Calculated properties

- NiTaSi₄ (R3̄m): PET-OMAD-S (machine-learned potential) min. optical phonon freq. at Γ (imag. as negative) 124.2 cm-1
- Cu₃Ir₂Mo₃ (Amm2): AM05 (remark: doubtful: it includes the strain energy of another functional's geometry) ΔEf 0.15 eV per atom
- gamma′-trinickel aluminide (Pm3̄m), (110) biaxial strain, ε = +2.4%: r2SCAN net spin moment 0.23 μ_B/atom [observed: unstrained Ni3Al (L12, Pm-3m): saturation moment per atom = 0.0575 μB]
- L12 Pt3In (Pm-3m), +2.25% uniaxial strain along [111], other dimensions held: HSE06 min. optical phonon freq. at Γ (imag. as negative) 94.50 cm-1
- AlAgSiSe₄ (I4̄), uniaxial strain ε = -2% along [001]: PET-OMAD-S (machine-learned potential) strain energy 0.926 meV per atom, uniaxial normal stress (compression negative) -0.612 GPa
- SnZnCu₂S₃Se (P1): r²SCANh calculated band gap 1.02 eV
- AlB₃N₄ (P4̄3m), pressure: 16 GPa: PET-OMat-S (machine-learned potential) mean atomic volume 6.8 Å3/atom
- InIr₂Sc₃ (P4/mmm): LAK near-Fermi-level density of states (DOS, window half-width ≈ 0.2 eV) 0.305 states/eV per atom
- Zn₂RbCsSb₂ (P3̄m1), with the lattice vectors of CsRbZn₂As₂: HSE06 calculated band gap 0.61 eV
- YScN₂ (P4/nmm): PBEsol (remark: without LO-TO splitting) highest optical phonon frequency at Γ 607 cm-1
- CrReNi8 (P4/m): PBEsol near-Fermi-level density of states (DOS, window half-width ≈ 0.2 eV) 1.040 states/eV per atom, modulus of rigidity (Hill average) 121.8 GPa, polycrystalline Young's modulus (Hill) 316.6 GPa, c11 393.2 GPa, c12 179.6 GPa, c13 215.1 GPa
- AlGa₂In₂As₃P₂ (Cm): PBEsol ΔEf -0.30 eV per atom